| compound | space group | case | functional | strain energy [meV/atom] | uniaxial stress σ (positive in tension) [GPa] |
|---|---|---|---|---|---|
| monoclinic Bi2SrO4 | C2/m, #12 | uniaxially strained by +2% along [001], zero transverse strain | PET-MAD-S 1.6+D3(BJ) (machine-learned potential) | 1.081 | 0.895 |